We ran HSE06 ΔSCF on r2SCAN geometries on an In atom (with a share of the trapped electrons; neighbours O at 2.23, 2.25, 2.25, 2.27 and 2.35 Å; nearest metal Zn at 2.96 Å; 1.68 Å from the defect) at an O vacancy (charge 0; the missing O was bonded to 2 In and 1 Zn; nearest metals In at 1.7 Å, In at 1.9 Å, Zn at 2.0 Å, Zn at 2.9 Å and Ga at 3.6 Å) in amorphous In-Ga-Zn-O (In:Ga:Zn = 2:1:2) (remark: not checked against measurements; a learned potential made the glass) and found that its core-level In 3d binding-energy shift (relative to its element's mean in the defect-free film) is -0.60 eV.

We ran optB86b-vdW on r2SCAN geometries on Ni diffusion via vacancies in cobalt disilicide (space group Fm-3m) (Ni on an Si site next to an Si vacancy, the lowest-energy complex having Ni shifted to Co's site, μ limits set by elemental references or spontaneous vacancies, other phases excluded) (remark: the same calculation in r2SCAN missed its lab check; an upper bound; a lower path may be missing; diffusion in real samples may be far faster) and found that its activation energy of diffusion with equilibrium vacancies (Co-rich) is 3.00 eV and its activation energy of diffusion with equilibrium vacancies (Si-rich) is 3.68 eV.

When Ba replacing Zr (Ba_Zr) in monoclinic zirconia (charge -1, spin 1/2, about C1 symmetry, nucleus: Zr with 7 O at 2.05 to 2.23 Å, 2.19 Å from the atom with the most spin) is calculated with hybrid DFT (HSE06) (remark: this charge is never the stable one; the isotropic part is numerically unsure by about 3 MHz; the isotropic part lacks core polarization), the principal ⁹¹Zr hyperfine value (smallest in size) is 5.47 MHz, the principal ⁹¹Zr hyperfine value (middle in size) is 5.68 MHz and the principal ⁹¹Zr hyperfine value (largest in size) is 6.49 MHz.

When the band of the bend of OH bonded to Si (mixed with the Si-O stretch of OH bonded to Si; motion of the slab's own bonds; 2 modes per cell) at the reacting site before the step O-H* + SiMe3(NMe2) → O-SiMe3* + HNMe2 on hydroxylated (101) face of α-cristobalite SiO2 with 4.9 OH nm⁻² present as single silanols (cell covering 1.6 square nanometres) is calculated with rev-vdW-DF2 (remark: such values missed their lab check in r2SCAN+rVV10), the harmonic wavenumber (intensity-weighted mean) is 976 cm-1.

When a Ga atom (bonded to 4 O; 3.34 Å from the defect) at an O vacancy with two H 3.4 and 5.8 Å away (charge +2; as one H on metal and a hydroxyl; the missing O was bonded to 2 Ga and 1 Zn; the metals nearest to the vacant site are Ga at 1.7 Å, Ga at 2.0 Å, Zn at 2.2 Å, Ga at 3.3 Å and Zn at 3.4 Å) in amorphous GaZnO_x (Ga/Zn = 2/1) is calculated with HSE06 on r2SCAN geometries (remark: such values missed their lab check; a learned potential made the glass; includes a lasting rearrangement of the glass; the sign means little, as η is near 1), the quadrupole coupling C_Q of ⁷¹Ga is 17.9 MHz.

When an interstitial P atom (P_i) in luzonite Ga3AlAs4 (space group P-43m) (ordered alloy, under the most favorable growth conditions for the defect, Δμ_P = -0.24 eV relative to the elemental phase) is calculated with r2SCAN with HSE06 band edges + a polaron self-interaction correction (remark: a lower state may be missing; not checked against measurements), the formation energy with Fermi level at valence band top (charge 0) is 3.54 eV and the formation energy with Fermi level in mid gap is 3.54 eV.

When Mg replacing Ge (Mg_Ge) in quartz-type germanium dioxide (lowest-energy configuration for each charge state) is calculated with DFT (r2SCAN) (remark: the supercell may bias an open shell's anisotropy; not checked against measurements), the slope of the formation energy with tensile biaxial strain in the (001) plane (charge -1, Fermi level at the valence band top) is -56 meV/%, the slope of the formation energy with tensile strain under uniaxial stress along [100] (charge -1, Fermi level at the valence band top, minimum over orientations) is -30 meV/% and the slope of the formation energy with tensile strain under uniaxial stress along [100] (charge -1, Fermi level at the valence band top, maximum over orientations) is 4 meV/%.

When a C atom (bonded to N and 5 Ta of the surface) of reacted CF2 (split into C (on N and Ta) and 2 × F (on Ta)) on adsorbate-free cubic-phase TaN(100) with structural distortion (coverage = 0.65/nm2) is calculated with r2SCAN ΔSCF on r2SCAN+rVV10 geometries (remark: its lab check passed, but had no case like this; the thin slab distorts; the surface is metastable, as it has a lower form; the slab is probably too thin, so it may be 0.4 eV off; other products may be lower), the core-level C 1s binding energy (from the Fermi level, calibrated to one measured line) is 284.16 eV.

When H3O⁺-mediated Si–O bond hydrolysis in SiH(GeH3)2–OH (SiGe cluster model) in aqueous solution (3 added explicit waters, c(etchant) = 1 mol/L, along the associative path) is calculated with ωB97M-V/SMD//B3LYP-D4 (remark: this method missed its lab check; a structure keeps a stray imaginary mode; probably too high, as the hydronium must stay beside the bond), the Gibbs energy of the product complex relative to the separated reactants (25 °C) is 28.0 kJ/mol.

We ran transition-state theory with Eckart tunneling on CCSD(T)//ωB97X-D3(BJ) on the gas-phase protolysis GeCl4 + CH3CH(CH3)OH → GeCl3OCH(CH3)2 + HCl (remark: the same calculation in ωB97M-V missed its lab check on rates; its basis overbinds saddles with such heavy atoms, so the barrier is probably too low) and found that its log10 of the rate constant in cm³ molecule⁻¹ s⁻¹ (100 °C, high-pressure limit) is -24.0, its log10 of the rate constant in cm³ molecule⁻¹ s⁻¹ (200 °C, high-pressure limit) is -22.1, its log10 of the rate constant in cm³ molecule⁻¹ s⁻¹ (300 °C, high-pressure limit) is -20.9 and its log10 of the rate constant in cm³ molecule⁻¹ s⁻¹ (400 °C, high-pressure limit) is -20.0.

We ran ωB97M-V//ωB97X-D3(BJ) on the gas-phase addition MoOCl4 + H2S → Mo(OH)(SH)Cl4 (remark: not checked against measurements) and found that its reaction enthalpy at 298 K is 90.5 kJ/mol, its Gibbs energy of reaction at 100 °C and 1 bar is 145.0 kJ/mol, its Gibbs energy of reaction at 200 °C and 1 bar is 159.6 kJ/mol, its Gibbs energy of reaction at 300 °C and 1 bar is 174.0 kJ/mol and its Gibbs energy of reaction at 400 °C and 1 bar is 188.1 kJ/mol.

We ran DFT (r2SCAN) on InGaZnO4 (R3m) containing 3.1×10²¹ cm⁻³ of Sb_Ga defects (25% of Ga sites) (Ga and Zn on separate crystal planes, periodically arranged neutral dopants, cell fixed to the undoped r2SCAN one, site point group m, spin-orbit interaction omitted) (remark: not checked against measurements; one dopant per cell can't show mixed charge states) and found that its number of free carriers per dopant in the host's bands is 0.00.